First-principles data

SCAN+rVV10 gives MgCdHg2Se4 (P3m1) (P3m1 order with 10% unlike pairs) (remark: doubtful: it includes the strain energy of another functional's geometry) an energy difference ΔE with respect to the P3m1 arrangement having 20% dissimilar-atom pairs of -1.310 meV per atom.